Computed values

- La2MnAlO6 (P4/mmm), at 10 GPa: PBE (remark: doubtful) largest atomic spin magnetic moment 3.088 Bohr magnetons
- Ag3Cr2NiO6 (silver chromium nickel oxide) (C2/m): r2SCAN largest atomic spin magnetic moment 2.820 Bohr magnetons